Computed values

AM05 predicts that Hf3FeRh2 (P4/mmm) has a net magnetic moment μ of 0.04 μB per atom. HSE12s gives MnPt3Ni4 (P4/mmm) (-0.5% biaxial strain in the (001) plane) (remark: not the ground state) a net magnetic moment μ of 1.20 μB per atom. r2SCAN+D3(BJ) gives C₄H₈CuN₂O₄ (P2₁/c) (at 2 GPa) a net magnetic moment μ of 0.05 μB per atom. DFT (PBEsol) predicts that SFWO (Fm3̄m) (spins alternating (001) planes) has a net magnetic moment μ of 0.00 μB per atom. r2SCAN+D3(BJ) predicts that NbMo₂Se₄Te₂ (P6̄m2) (remark: doubtful) has a net magnetic moment μ of 0.10 μB per atom. DFT-LDA gives Sc2TiInO6 (R3) (remark: doubtful: the smearing may have much effect on the result) a net magnetic moment μ of 0.08 μB per atom. PBEsol+SOC gives UCoGa5 (P4/mmm) a net magnetic moment μ of 0.00 μB per atom. DFT-LDA gives Fe₅Ga₃ (Cmmm) a net magnetic moment μ of 0.95 μB per atom. DFT (PBEsol) gives Rh2CoIn (I4/mmm) a net magnetic moment μ of 0.65 μB per atom. r2SCAN meta-GGA predicts that Rb3CrS4 (I-43m) has a net magnetic moment μ of 0.12 μB per atom. r2SCAN meta-GGA predicts that MnPt₄Cd₃ (Pmmm) has a net magnetic moment μ of 0.59 μB per atom. DFT (PBEsol) predicts that SmNaO₂ (R3̄m) has a net magnetic moment μ of 1.25 μB per atom. DFT (PBEsol) predicts that Mn₄SnSe₈ (R3̄m) (spins ferromagnetic) has a net magnetic moment μ of 0.89 μB per atom. r2SCAN meta-GGA gives PuIr₂Si₂ (P4/nmm) (+0.75% uniaxial strain along [110]) (remark: not the ground state) a net magnetic moment μ of 1.03 μB per atom. r2SCAN meta-GGA predicts that Fe₈Al₂Si (C2/m) (spins alternating (010) planes) has a net magnetic moment μ of 0.00 μB per atom. MGGAC gives MnWC₂ (P6₃/mmc) (on the lattice of MnWN2) a net magnetic moment μ of 0.73 μB per atom.